Calculated properties

RPBE on r²SCAN+rVV10 geometries predicts that a ferroelectric Pca2_1 Hf0.5Zr0.5O2(001) film sandwiched between Mo(110) electrodes under short-circuit conditions (8 cation planes thick, ordered alloy, bcc Mo strained to fit the film, single domain, polarization counted from cubic fluorite, with In in place of all the outermost cations and 1/2 O removed for each outermost cation at its top interface, at the top electrode) (remark: the same calculation in r2SCAN+rVV10 missed its lab check; an interface reacted; includes any change in the interface's bonding) has an electron barrier with polarization pointing away from the electrode minus that with it pointing toward the electrode of 0.93 eV.
DFT-PBEsol gives Fe migration by the interstitial mechanism in wurtzite GaN [P63mc] (path: the lowest for long-range travel within one plane, charge +1) (remark: a rival form or path lies close; the supercell may bias an open shell's anisotropy; not checked against measurements) a lowest eigenvalue of the saddle-point elastic dipole tensor relative to the orientation-averaged ground state (positive for lattice expansion) of -2.3 eV, a middle eigenvalue of ΔP = P_saddle − ⟨P_ground state⟩, with ⟨ ⟩ the average over orientations (positive for lattice expansion) of 2.3 eV and a ΔP_max, largest principal elastic dipole of the transition state after subtracting the orientation-averaged ground-state dipole (positive for dilatation of the crystal) of 7.6 eV.